Crystal & Symmetry & Case & Theory & Remark & ΔM$_{tot}$ per vacancy [μ_B] \\
\hline
stannite InZn$_2$CuS$_4$ & I$\bar{4}$2m & neutral S vacancy (V$_\text{S}$) & DFT-r2SCAN & - & 0.00 \\
monoclinic SnCdCu$_2$Te$_2$S$_2$ & C2 & neutral Cu vacancy (V$_\text{Cu}$) & r2SCAN+rVV10 & - & 0.00 \\
mariinskite (Cr$_2$BeO$_4$) & - & neutral Cr vacancy (V$_\text{Cr}$) & r2SCAN+U & - & 1.04 \\
orthorhombic V$_{10}$SrO$_{15}$ & Cmce & neutral vanadium vacancy (Vac$_\text{V}$) & r2SCAN+U & - & 1 \\
Ca3Ti2O7 & Cmc21 & neutral O vacancy & DFT-r2SCAN & - & 0.00 \\
tetragonal Fe$_4$Nb$_4$Si$_7$ & I4/mmm & neutral Fe vacancy (V$_\text{Fe}$) & DFT-r2SCAN & - & 2.01 \\
CeAgZnAs2 & P3m1 & neutral Zn vacancy & r2SCAN+rVV10 & - & 0.01 \\
rhombohedral PrTlTe$_2$ & R$\bar{3}$m & neutral Tl vacancy (V$_\text{Tl}$) & r2SCAN+rVV10 & 4f moments left out & 0.00 \\
cubic TcPbO$_3$ & Fd$\bar{3}$m & neutral O vacancy (V$_\text{O}$) & DFT-r2SCAN & - & 1.77 \\
orthorhombic ZrSc$_3$N$_4$ & Cmmm & neutral N vacancy (V$_\text{N}$) & DFT-r2SCAN & - & 0.00 \\
Zr2TiC2 & C2/m & neutral C vacancy & DFT-r2SCAN & - & 0.00 \\
orthorhombic Pb$_5$Ni$_6$Sc$_3$ & Immm & neutral Ni vacancy (V$_\text{Ni}$) & DFT-r2SCAN & - & 0.00 \\
orthorhombic CuSbS & Pnma & neutral Sb vacancy (V$_\text{Sb}$) & r2SCAN+rVV10 & - & 0.00 \\
orthorhombic SrTeO$_4$ & Pbcn & neutral O vacancy (V$_\text{O}$) & DFT-r2SCAN & - & 0.00 \\
Zr3N2 & R-3c & neutral N vacancy & DFT-r2SCAN & - & 0.00 \\
LaIrIn2 & Cmcm & neutral In vacancy & DFT-r2SCAN & - & 0.00 \\